Calculated properties

When Ca₇SBr₁₂ in R3̄ is calculated with r2SCAN+rVV10, the m_e* is 0.83 m_e.

We ran r2SCAN meta-GGA on TlAg2RhF8 in P2/m and found that its hull distance is 35 meV/atom, its cohesion energy is 3.34 eV atom⁻¹, its D_calc is 6.08 g cm⁻³ and its DFT+SOC formation energy is -1.637 eV atom⁻¹.

When LaYInSn in Amm2 is calculated with r2SCAN meta-GGA, the plasma energy is 2.75 eV, the root-mean-square Fermi velocity is 3.81 ×10⁵ m/s, the ρλ is 26.8 ×10⁻¹⁶ Ω m², the ħω_p,min is 1.85 eV, the highest plasma frequency ω_p in any direction is 3.78 eV and the figure of merit ρλ along the optimal transport axis is 14.8 ×10⁻¹⁶ Ω m².

We ran r2SCAN+rVV10 on La₆Bi₂Te₃S in C2/m and found that its D(E_F) with spin-orbit interaction is 0.33 per eV per atom.

We ran r2SCAN meta-GGA on Ce₂Si₇ in Cmmm and found that its C11 is 147 GPa, its C12 is 61.7 GPa, its C13 is 60.5 GPa, its C22 is 205 GPa, its C23 is 76.5 GPa and its C33 is 157 GPa.

We ran r2SCAN meta-GGA on LaCu₂Ag in Cmcm and found that its PDOS(E_F) of lanthanum 5d orbitals per eV per atom of La is 0.93, its PDOS(E_F) of lanthanum 4f orbitals per eV per atom of La is 0.10, its PDOS(E_F) of copper 3d orbitals per eV per atom of Cu is 0.067 and its PDOS(E_F) of silver 4d orbitals per eV per atom of Ag is 0.034.

When C₃₅H₂₄N₂O₁₄Rh₂ in P1̄ is calculated with r2SCAN+rVV10, the C45 is -0.5 GPa, the C46 is -0.8 GPa and the C56 is 0.0 GPa.

When BaSrSi4 in Pnma is calculated with r2SCAN meta-GGA, the effective mass of electrons along the crystallographic b axis is 0.41 m_e, the effective mass of electrons along the crystallographic a axis is 0.53 m_e and the electron effective mass m_e* along the c direction is 1.0 m_e.

When Nb₃Co₈Zn in R3m is calculated with r2SCAN meta-GGA, the number of 4d electrons per niobium atom in filled states is 4.4, the occupied Nb 4d band center relative to the Fermi level is -2.53 eV, the number of 3d electrons per cobalt atom in filled states is 7.8, the occupied Co 3d band center relative to the Fermi level is -2.76 eV, the number of 3d electrons per zinc atom in filled states is 9.9 and the occupied Zn 3d band center relative to the Fermi level is -7.46 eV.

We ran r2SCAN meta-GGA on Mg₂SnS in R3̄m and found that its V_zz at the S nucleus is 1.74 ×10²¹ V/m², its EFG asymmetry (S) is 0.00, its magnitude of C_Q(S) is 2.92 MHz and its S NQR frequency ν_NQR (highest line) is 1.46 MHz.

When RbCuHgCl₄ in P2₁/m is calculated with r2SCAN+rVV10, the formation energy is -1.21 eV atom⁻¹.

When CuAu₂InO₆ in C2/c is calculated with r2SCAN+U+rVV10, the average volume per atom is 12.7 A^3/atom.